clean Si(111)-(2×2) with adatoms, reaction Si3H8(g) → Si3H7* + H* (dissociative adsorption; Si3H7 goes to the Si rest atom and H to the Si adatom) at an adatom and the nearest rest atom (bare Si and bare Si), 1.54 nm² slab cell by r2SCAN+rVV10 → TS distance between the two Si atoms that become bonded 2.68 Å, d(H–Si) at the TS (bond formed) 1.81 Å, TS bond length of the Si–H bond that is cleaved 1.70 Å, lower bound on ν$_{imag}$ at the transition state 338 cm^-1